Simulation summary

Q: What does MACE-MPA-0 (machine-learned potential) give for SrCu3S2O2 [Amm2] (remark: doubtful: the cell and its end members may not have kept one structure)?
A: The energy of mixing from SrCu3O4 and SrCu3S4 in the Cmmm structure is 103.6 meV/atom.